First-principles data

At the PBEsol level, Na2AsPS4 in P1 (remark: without LO-TO splitting) shows an ω_max(Γ) of 501 1/cm.

At the PET-OMat-S (machine-learned potential) level, Hg2Cd2SSe2Te in Amm2 (remark: without LO-TO splitting) shows an ω_max(Γ) of 236 1/cm.

At the LDA level, Rb2KTlI4 in P2/m (remark: without LO-TO splitting) shows an ω_max(Γ) of 120 1/cm.

According to LDA, CsCl-type KH (+2.4% equibiaxial strain in (001), other strain components zero) (remark: without LO-TO splitting) has an ω_max(Γ) of 445 1/cm.

At the PBEsol level, TiSi4C5 in I-4 (+3.6% equibiaxial strain in (001)) (remark: without LO-TO splitting) shows an ω_max(Γ) of 772 1/cm.

At the r2SCAN level, Al3PSb2 in P3m1 (-1.6% uniaxial strain along [0001]) (remark: without LO-TO splitting) shows an ω_max(Γ) of 446 1/cm.

At the PBEsol level, CuPtY2 in Amm2 (remark: without LO-TO splitting) shows an ω_max(Γ) of 179 1/cm.

According to r2SCAN, Mg4BeSe3Te2 in Imm2 (remark: without LO-TO splitting) has an ω_max(Γ) of 456 1/cm.